{"formula": "Pb2Cu2Te3", "sg": "#62", "xc": "r2SCAN+rVV10", "formation energy [eV/atom]": -0.2}
{"formula": "trizinc diborate", "sg": "#58", "xc": "DFT-r2SCAN", "formation energy [eV/atom]": -2.0}
{"formula": "CuSe", "sg": "P4/nmm", "experiment": "CuSe (α, P63/mmc): formation enthalpy = -39.5 kJ/mol (298.15 K, direct synthesis calorimetry)", "xc": "DFT-r2SCAN", "formation energy [eV/atom]": -0.1}
{"formula": "Ta2HSe4", "sg": "#160", "xc": "DFT-PBE", "formation energy [eV/atom]": -0.8}